DFT results

Q: What does r2SCAN+rVV10 give for pyrrole adsorbed on α-cristobalite SiO2(101) with 4.9 single silanols per nm² (not dissociated, surface concentration 0.61E14 cm-2) (remark: this method missed its lab check)?
A: The adsorption energy, defined as E(adsorbate/surface) − E(surface) − E(free adsorbate) is -0.76 eV.

Q: What does rev-vdW-DF2//r2SCAN+rVV10 give for TiF4 adsorbate on a hydroxylated monoclinic HfO2(-111) surface with terminal and bridging OH coverages of 2.3 and 2.3 per nm², respectively (not dissociated, surface concentration 0.76E14 cm-2) (remark: not checked against measurements; distant slab atoms move, so it may depend on the cell's size)?
A: The adsorption energy, defined as E(adsorbate/surface) − E(surface) − E(free adsorbate) is -2.35 eV.

Task: estimate the r2SCAN+rVV10 result for HNEt2 adsorbed on hydroxylated α-Al2O3(0001), with 15.3 bridging OH per nm² (not dissociated, surface concentration 0.73E14 cm-2) (remark: not checked against measurements).
Answer: adsorption energy, defined as E(adsorbate/surface) − E(surface) − E(free adsorbate) -0.73 eV

Task: estimate the HSE06-D3//r2SCAN+rVV10 result for phenol adsorbed on Si(100)-(2×1), with one H on each dimer atom (coverage 0.85 per nm², intact) (remark: not checked against measurements).
Answer: adsorption energy, defined as E(adsorbate/surface) − E(surface) − E(free adsorbate) -0.45 eV